crystal & symmetry & method & remark & result & measured \\
\hline
PuAgNaI$_6$ & P312, trigonal & r2SCAN+rVV10 & - & ΔE$_{hull}$ 37 meV atom⁻¹; E$_{coh}$ 2.84 eV per atom; density ρ 5.49 g/cm3; formation energy per atom including spin-orbit coupling -0.980 eV per atom & - \\
Tl$_3$CsCl$_4$ & Cmmm, orthorhombic & r2SCAN meta-GGA & - & non-SOC r2SCAN band gap 3.18 eV & - \\
InScSr$_2$Se$_5$ & Cmc2$_1$, orthorhombic & r2SCAN+rVV10 & - & modulus of rigidity 25.4 GPa; Young's modulus E 64.2 GPa; Poisson's ratio σ 0.26; density ρ 5.09 g/cm3; bulk modulus (K) 44.5 GPa; universal elastic anisotropy (A$_U$) 0.28 & - \\
Zr3Co2AuAl3 & P-62m & r2SCAN meta-GGA & - & magnitude of m$_s$(Co) with SOC 1.26 μ_B & - \\
Ag3(AsF6)F2 & C222 & r2SCAN+rVV10 shifted to the HSE06 gap & - & refractive index for 589 nm light polarised parallel to the a-axis 1.61; refractive index n$_b$ at 589 nm 1.61; refractive index for 589 nm light polarised parallel to the c-axis 1.63 & - \\
Ga$_{12}$AuSc$_4$ & Im-3m, cubic & r2SCAN meta-GGA & - & modulus of rigidity 44.8 GPa; Young's modulus E 115 GPa; Poisson's ratio σ 0.29; density ρ 6.84 g/cm3; bulk modulus (K) 90.4 GPa; universal elastic anisotropy (A$_U$) 0.00 & - \\
SnTiS$_2$ & P6$_3$/mmc, hexagonal & r2SCAN meta-GGA & - & DOS at the Fermi level 0.31 per eV per atom & - \\
Mg5Ga2 & Ibam & r2SCAN meta-GGA & - & enthalpy of formation -0.1 eV per atom & formation enthalpy -48.53 kJ/mol (derived from measured fusion and liquid mixing enthalpies, fusion and mixing calorimetry) \\
Al$_4$Sc$_3$Y & Pmma, orthorhombic & r2SCAN meta-GGA & - & lightness (L*) 78; color coordinate a* 1; CIELAB b* (+ yellow, − blue) 1; chroma (C*$_{ab}$) 2 & - \\
NiCa$_2$Ge$_3$ & Fmmm, orthorhombic & r2SCAN meta-GGA & - & optical reflectivity R at 450 nm 42 %; optical reflectivity R at 550 nm 43 %; optical reflectivity R at 633 nm 41 %; optical reflectivity R at 650 nm 41 % & - \\
Sr2Ni4SnAs3 & P-4m2 & r2SCAN meta-GGA & - & DOS at the Fermi level 0.58 per eV per atom & - \\
Co$_6$ScSi$_6$ & P6/mmm, hexagonal & r2SCAN meta-GGA & - & real dielectric function ε$_1$(633 nm) -0.39; ε$_2$ at 633 nm 9.4 & - \\
Zr$_2$NiLaN$_4$ & Cmcm, orthorhombic & r2SCAN meta-GGA & metallic, and in good metals electrons carry most of the heat & B/G 1.74; P-wave velocity V$_P$ 7.14 km/s; shear-wave speed c$_s$ 4.07 km/s; v$_m$ 4.53 km/s; θ$_{Debye}$ 577 K; minimum lattice thermal conductivity κ$_{min}$ 1.6 W/(m K) & - \\
Cs2KTaTe4 & I-42m & r2SCAN+rVV10 & - & enthalpy of formation -1.0 eV per atom & - \\
Co$_2$NiRb$_2$S$_4$ & Fmmm, orthorhombic & r2SCAN meta-GGA & - & net magnetization 0.0 μ_B/atom & - \\
Bi$_5$In$_2$Ba$_2$ & P4/mmm, tetragonal & r2SCAN+rVV10 & - & bulk modulus B 42 GPa & - \\